DFT results

detailed balance with unit sticking on rev-vdW-DF2 predicts that MoOBr adsorbed on Mo(321) (remark: this method missed its lab check on binding energies; some starts fell apart, so it may be short-lived) has a log10 of the desorption rate constant in s⁻¹ (200 °C) of -56.0, a log10 of the desorption rate constant in s⁻¹ (300 °C) of -43.0 and a log10 of the desorption rate constant in s⁻¹ (400 °C) of -33.9.